Calculated properties

Compound, Symmetry, Case, Method, Result, experiment
YVO4, I41/amd, -, "r2SCAN, quasi-harmonic to first order", "average linear CTE at 300 K (r2SCAN) 3.5 ppm/°C; average linear thermal expansion coefficient from 300 to 1000 K calculated with r2SCAN 4.5 ppm/°C; Grüneisen γ (300 K, r²SCAN) 0.62; (∂P/∂T)_V at 300 K (r2SCAN) 1.43 MPa/K", linear thermal expansion coefficient 7.3 10⁻⁶/K
triclinic MnNiAl4, P1, ISPIN = 1, r²SCAN, crystallographic density D_x 4.73 g/cm^3; cohesive energy 3.95 eV atom⁻¹; density of states at the Fermi level 0.546 per eV per atom, -
triclinic Ca2AgN, P-1, -, GGA-PBEsol, phonon contribution to the resistivity at T = 300 K along the best-conducting axis 17.15 μΩ cm; electrical resistivity anisotropy ratio (max/min) 16.79; phonon-limited electrical resistivity at 77 K from the Ziman formula 5.72 μΩ cm; phonon-limited TCR at 300 K 0.365 % per K; electron momentum relaxation time at 300 K (Drude model) 29.0 fs; ħω_p (PBEsol) 2.30 eV, -
orthorhombic GdTaON2, Pna21, -, "Meep, on r2SCAN with the gap of HSE06", extinction ratio of the wire-grid polariser at a wavelength of 193 nm 34.6 dB; 193 nm transmittance as a wire-grid polarizer 25 %, -
monoclinic Rb2YReN4, Pc, -, r²SCAN, B_0 44 GPa, -
tetragonal MnPd4, I4/m, -, r²SCAN, enthalpy of formation -0.29 eV atom⁻¹, -
tetragonal ordered Hg0.75Zn0.25S, I-42m, temperature: 300, "derived from AMSET without the carriers' screening of phonons (r2SCAN's bands fitted to HSE06's, with spin-orbit coupling), and from the phonons' Boltzmann equation (r2SCAN)", peak n-type ZT at 600 K with the lattice thermal conductivity scaled from 300 K 0.42, -
orthorhombic Pd2S3, Pmmn, -, r2SCAN+rVV10, crystallographic density D_x 4.84 g/cm^3; cohesive energy 3.93 eV atom⁻¹, -